{"compound": "BiCa3F4", "space_group": "P4/mmm, #123", "method": "r²SCAN", "density ρ [g/cm³]": 4.76, "cohesive energy (E_coh) [eV per atom]": 4.93, "density of states at the Fermi energy [per eV per atom]": 0.07}
{"compound": "SnI2", "space_group": "Pnma, #62", "method": "r2SCAN+rVV10", "V/N [A^3/atom]": 41.5}
{"compound": "FeLa2N3", "space_group": "Immm, #71", "method": "r²SCAN", "ΔE_f [eV per atom]": -1.19}
{"compound": "InPdCa", "space_group": "Pnma, #62", "method": "r²SCAN", "density ρ [g/cm³]": 6.39, "ΔE vs. competing phases [meV per atom]": -26, "cohesive energy (E_coh) [eV per atom]": 3.63, "density of states at the Fermi energy [per eV per atom]": 0.44}